DFT results

HgZn3S3Se (P3m1) by Stillinger-Weber (force field) → lowest q = 0 optical phonon frequency ν_opt (minus sign if imaginary) 45.22 cm^-1
ordered Sn₀.₂₅Si₀.₇₅ (R3m, rhombohedral) by GFN1-xTB (tight binding) → lowest q = 0 optical phonon frequency ν_opt (minus sign if imaginary) 58.02 cm^-1
Ca₈Sb₄OH₂ (I4/mmm, tetragonal) by MACE-MPA-0 (machine-learned potential) → lowest q = 0 optical phonon frequency ν_opt (minus sign if imaginary) 39.18 cm^-1
ScTaPd₂Ga₂ (Pmc2₁, orthorhombic) by MACE-MPA-0 (machine-learned potential) → lowest q = 0 optical phonon frequency ν_opt (minus sign if imaginary) 66.77 cm^-1
ordered Ge₀.₅Si₀.₅C (P4̄m2, tetragonal), biaxially strained by -2.25% in the (001) plane, cell otherwise fixed by DFT (PBE) → lowest q = 0 optical phonon frequency ν_opt (minus sign if imaginary) 282.6 cm^-1, average electronic part of the relative permittivity 7.363
hexaiododisilane (C2/m, monoclinic), at the lattice parameters of SiBr₃ by DFT-LDA → lowest q = 0 optical phonon frequency ν_opt (minus sign if imaginary) 36.17 cm^-1
LaRu₃Si₂ (P6/mmm, hexagonal), at 12 GPa by DFT (PBE) → lowest q = 0 optical phonon frequency ν_opt (minus sign if imaginary) -39.59 cm^-1
Sn₂FeH₆ (Fm3̄m, cubic) by DFT (PBE) → lowest q = 0 optical phonon frequency ν_opt (minus sign if imaginary) -59.74 cm^-1
ordered PbSe₀.₅Te₀.₅ (R3̄m, rhombohedral), under biaxial strain of -1% in the (0001) plane by PET-OMat-S (machine-learned potential) → lowest q = 0 optical phonon frequency ν_opt (minus sign if imaginary) 18.62 cm^-1
ilmenite-type LiNbO3 (R-3), +2.4% biaxial strain in the (0001) plane by DFT (PBEsol) → lowest q = 0 optical phonon frequency ν_opt (minus sign if imaginary) 131.8 cm^-1
Sb₂SSeTe (R3m, rhombohedral), under biaxial strain of -0.75% in the (0001) plane by PBE+D3(BJ) → lowest q = 0 optical phonon frequency ν_opt (minus sign if imaginary) 49.10 cm^-1
RuCu₉Al₂ (P3̄m1, trigonal) by SevenNet-0 (machine-learned potential) → lowest q = 0 optical phonon frequency ν_opt (minus sign if imaginary) 36.72 cm^-1
AlB2-type molybdenum diboride, shear strain of +0.75% between the [0001] and [112̄0] directions by r2SCAN meta-GGA (remark: doubtful: differences from other cells or methods may come from unequal k-meshes, smearings or other settings) → lowest q = 0 optical phonon frequency ν_opt (minus sign if imaginary) 282.0 cm^-1
NiAs-type ScTe (P63/mmc), +1% biaxial strain in the (0001) plane by PET-OMat-S (machine-learned potential) → lowest q = 0 optical phonon frequency ν_opt (minus sign if imaginary) 113.8 cm^-1
Zr2S3Se (P3m1) by GFN1-xTB (tight binding) (remark: doubtful: it relaxed to a cell whose proportions differ from the given one's by over 8%) → lowest q = 0 optical phonon frequency ν_opt (minus sign if imaginary) 26.60 cm^-1
marcasite ruthenium diphosphide, under biaxial strain of +1.5% in the (100) plane by CHGNet 0.3.0 (machine-learned potential) (remark: doubtful: it relaxed to a cell whose proportions differ from the given one's by over 8%) → lowest q = 0 optical phonon frequency ν_opt (minus sign if imaginary) -108.3 cm^-1
LiBSiO₄ (I4̄, tetragonal) by DFT (PBEsol) → lowest q = 0 optical phonon frequency ν_opt (minus sign if imaginary) 259.9 cm^-1, average electronic part of the relative permittivity 2.756, directionally averaged long-wavelength refractive index 1.660, birefringence (ne − no) 0.012
CsGeCl3 (Pm-3m), on the lattice of CsGeBr3 by r2SCAN meta-GGA → lowest q = 0 optical phonon frequency ν_opt (minus sign if imaginary) -206.1 cm^-1
silver selenide (Fm3̄m, cubic), biaxially strained by +2.4% in the (001) plane, cell otherwise fixed by PET-OMAD-S (machine-learned potential) → lowest q = 0 optical phonon frequency ν_opt (minus sign if imaginary) 43.93 cm^-1
Sr₂ScTaO₆ (P4/mmm, tetragonal) by MACE-MPA-0 (machine-learned potential) → lowest q = 0 optical phonon frequency ν_opt (minus sign if imaginary) -87.74 cm^-1
tantalum diselenide, two-dimensional structure by r2SCAN meta-GGA → lowest q = 0 optical phonon frequency ν_opt (minus sign if imaginary) 146.5 cm^-1
TaTi₂VO₈ (Pmmm, orthorhombic) by PET-OMat-S (machine-learned potential) → lowest q = 0 optical phonon frequency ν_opt (minus sign if imaginary) -207.8 cm^-1
Ga₆PAs₂Sb₃ (P3m1, trigonal), at the lattice parameters of In₆PAs₂Sb₃ by DFT (PBEsol) → lowest q = 0 optical phonon frequency ν_opt (minus sign if imaginary) 31.68 cm^-1
Nb5Al2C3 (R-3m) by PET-OMAD-S (machine-learned potential) → lowest q = 0 optical phonon frequency ν_opt (minus sign if imaginary) 70.99 cm^-1
CrScF₅ (Immm, orthorhombic) by MACE-MPA-0 (machine-learned potential) → lowest q = 0 optical phonon frequency ν_opt (minus sign if imaginary) -166.4 cm^-1
AgCuAl₂S₄ (I4̄, tetragonal) by MACE-MPA-0 (machine-learned potential) → lowest q = 0 optical phonon frequency ν_opt (minus sign if imaginary) 48.24 cm^-1
TaNbSe8 (P422) by DFT (PBE) → lowest q = 0 optical phonon frequency ν_opt (minus sign if imaginary) 88.93 cm^-1
ordered Cd₀.₂Zn₀.₈O (R3m, rhombohedral) by MACE-MPA-0 (machine-learned potential) → lowest q = 0 optical phonon frequency ν_opt (minus sign if imaginary) 40.73 cm^-1
Co₃Bi₂P₂ (C2/m, monoclinic) by MACE-MPA-0 (machine-learned potential) → lowest q = 0 optical phonon frequency ν_opt (minus sign if imaginary) 63.71 cm^-1
Cu2ZnO4 (I41/amd) by revPBE+D3(BJ) → lowest q = 0 optical phonon frequency ν_opt (minus sign if imaginary) 90.90 cm^-1
HfVO₄ (P4̄m2, tetragonal) by SevenNet-l3i5 (machine-learned potential) → lowest q = 0 optical phonon frequency ν_opt (minus sign if imaginary) -61.87 cm^-1
w-aluminum nitride, biaxially strained by +3% in the (0001) plane, cell otherwise fixed by r²SCAN+D4 → lowest q = 0 optical phonon frequency ν_opt (minus sign if imaginary) 255.5 cm^-1, average electronic part of the relative permittivity 4.291 [measured: unstrained AlN (P63mc): electronic permittivity = 4.6]